DFT results

crystal & system & theory & height of I above the clean surface's top atoms [Å] & displacement of I from the lattice site [Å] & distance from I to the nearest Ti [Å] & Bader charge of I [e] & largest displacement of a host atom [Å] \\
\hline
I in place of one Si atom in the top plane of the Si/Ti-terminated Ti5Si3(0001) surface & I relaxes off the site & rev-vdW-DF2 & 1.09 & 1.12 & 2.93 & -0.68 & 0.47 \\